Simulation summary

Within DD-PBE0 on HSE06 geometries, a Co-on-Al substitution (Co_Al) in α-aluminum oxide (R3̄c) (charge +1, spin 1/2, about C3 symmetry, nucleus: O with 3 Al at 1.88 to 2.01 Å and 1 Co at 1.90 Å, 1.9 Å from the atom with the most spin, mean of 3 alike) is found to have an isotropic ¹⁷O hyperfine coupling a of 0.94 MHz, an axial ¹⁷O hyperfine coupling b (A∥ = a + 2b) of 7.74 MHz, a quadrupole coupling eQVzz/h of ¹⁷O of -5.11 MHz and a net spin on the atom (in its Voronoi cell) of -0.037 electrons.
Within PBEsol on HSE06 geometries, W on Hf's site next to a vacancy of O in monoclinic HfO2 (P21/c) (charge -1, spin 3/2, on the O site with 3 Hf at a mean 2.08 Å, about C1 symmetry, nucleus: O with 1 W at 2.02 Å and 2 Hf at 2.02 to 2.09 Å, 2.02 Å from the atom with the most spin) is found to have an isotropic ¹⁷O hyperfine coupling a of 1.84 MHz, an axial ¹⁷O hyperfine coupling b (A∥ = a + 2b) of 1.88 MHz, a quadrupole coupling eQVzz/h of ¹⁷O of -1.67 MHz and a net spin on the atom (in its Voronoi cell) of 0.128 electrons.
An Y–Sc defect pair (Y_Zr–Sc_Zr) in monoclinic zirconium dioxide (charge -1, spin 1/2, about C1 symmetry, nucleus: O with 1 Sc at 2.15 Å, 1 Zr at 2.18 Å and 1 Y at 2.36 Å, with the most spin) was studied in PBEsol on HSE06 geometries (remark: this charge is never the stable one), where its isotropic ¹⁷O hyperfine coupling a equals -18.8 MHz, its axial ¹⁷O hyperfine coupling b (A∥ = a + 2b) equals -80.8 MHz, its quadrupole coupling eQVzz/h of ¹⁷O equals -9.61 MHz and its net spin on the atom (in its Voronoi cell) equals 0.564 electrons.
Within HSE06, Al on Zr's site next to F on O's site in HfZrO4 (Pc) (polar orthorhombic phase, Hf and Zr in alternate (001) planes, charge +1, spin 1/2, on the O site with 2 Hf and 1 Zr at a mean 2.11 Å, about C1 symmetry, nucleus: O with 1 Al at 1.89 Å, 1 Hf at 2.30 Å and 1 Zr at 2.60 Å, with the most spin) (remark: a lower, rearranged state exists) is found to have an isotropic ¹⁷O hyperfine coupling a of -51.7 MHz, an axial ¹⁷O hyperfine coupling b (A∥ = a + 2b) of -110 MHz, a quadrupole coupling eQVzz/h of ¹⁷O of -11.3 MHz, a field-gradient asymmetry η of 0.43, a net spin on the atom (in its Voronoi cell) of 0.712 electrons and a net s spin on the atom (in its PAW sphere) of 0.012 electrons.
Within PBEsol on HSE06 geometries, Re replacing Sn in cassiterite (tin(IV) oxide) (charge +2, spin 1/2, about D2h symmetry, nucleus: O with 3 Sn at 2.04 to 2.07 Å, 5.67 Å from the atom with the most spin, mean of 4 alike) is found to have an isotropic ¹⁷O hyperfine coupling a of -2.46 MHz, an axial ¹⁷O hyperfine coupling b (A∥ = a + 2b) of -0.32 MHz, a quadrupole coupling eQVzz/h of ¹⁷O of 6.54 MHz and a net spin on the atom (in its Voronoi cell) of 0.002 electrons.
Within DD-PBE0 on HSE06 geometries, Ca on Ga's site in β-Ga2O3 (C2/m) (charge 0, spin 1/2, on the Ga site with 6 O at a mean 2.00 Å, about C1 symmetry, nucleus: O with 2 Ga at 1.91 to 2.07 Å and 1 Ca at 2.32 Å, with the most spin) is found to have an isotropic ¹⁷O hyperfine coupling a of -56.0 MHz, an axial ¹⁷O hyperfine coupling b (A∥ = a + 2b) of -128 MHz, a quadrupole coupling eQVzz/h of ¹⁷O of -14.5 MHz and a net spin on the atom (in its Voronoi cell) of 0.868 electrons.
Within DD-PBE0 on HSE06 geometries, a vacancy–N defect pair (V_O–N_O) in zirconium orthosilicate (ZrSiO₄) (I4₁/amd) (charge +2, spin 1/2, about Cs symmetry, nucleus: O with 1 Si at 1.63 Å and 2 Zr at 2.10 to 2.37 Å, 2.94 Å from the atom with the most spin, mean of 2 alike) is found to have an isotropic ¹⁷O hyperfine coupling a of -4.75 MHz, an axial ¹⁷O hyperfine coupling b (A∥ = a + 2b) of -2.43 MHz, a quadrupole coupling eQVzz/h of ¹⁷O of -2.79 MHz and a net spin on the atom (in its Voronoi cell) of 0.013 electrons.